First-principles data

ZnSiN2 [R3m], at 5 GPa
functional: r²SCAN
ΔV/V0: -2.466 %

Ti2MoN3 [P-3m1], at 10 GPa
functional: PBEsol
ΔV/V0: -2.870 %